Calculated properties

the reaction Mo(CH2CHCH2)Cp(CO)2* → Mo(CH2CCH2)Cp(CO)2* + H* on Mo(321) precovered with 10.8 O per nm² (slab area 1.67 × 10⁻¹⁴ cm² per cell) was studied in harmonic transition-state theory on rev-vdW-DF2 (remark: this method missed its lab check on clean surfaces' barriers; an adsorbed state may be short-lived; it may split as it lands; may be too fast, as any rise to the separated fragments isn't counted), where its log10 of the forward rate constant in s⁻¹ at 200 °C equals 0.7, its log10 of the forward rate constant in s⁻¹ at 300 °C equals 2.8 and its log10 of the forward rate constant in s⁻¹ at 400 °C equals 4.2.
Within harmonic transition-state theory on r2SCAN+rVV10//rev-vdW-DF2, the elementary step HfCl4(ads) + SiH3(ads) → HfCl3(ads) + SiH3Cl(ads) on Si-terminated HfSi(210) (b < c < a axis setting) (remark: the same calculation in rev-vdW-DF2 missed its lab check on barriers) is found to have a log10 k_fwd (s⁻¹ per site, unit coverages) at 200 °C of 2.0, a log10 k_fwd (s⁻¹ per site, unit coverages) at 300 °C of 3.9, a log10 k_fwd (s⁻¹ per site, unit coverages) at 400 °C of 5.2 and a log10 of the backward rate constant in site⁻¹ s⁻¹ at 300 °C and unit coverages of 8.0.